DFT results

formula & case & theory & remark & desorption energy of the gaseous product [eV] \\
\hline
amorphous SiO$_{2}$ functionalized with Si-CH$_{3}$ at 4.1 groups per nm² & etch step (*O)3Si(CH3) + HF(g) + HF(g) → (*O)2SiF(CH3) + *OH + HF(g) (HF breaking the Si-O back bond, with a second HF as the proton's relay), Si center with bond distances of 1.62, 1.64 and 1.67 Å to O and 1.85 Å to C before reaction, 1.62 Å bond cleaved, 1.45 nm² simulation cell & HSE06-D3(BJ)//r2SCAN+rVV10 with a CCSD(T) cluster correction & not checked against measurements; a better way to the gas may need less; may include the release of crowding strain; one patch of a glass that a learned potential made; one site of one small amorphous model & 0.32 \\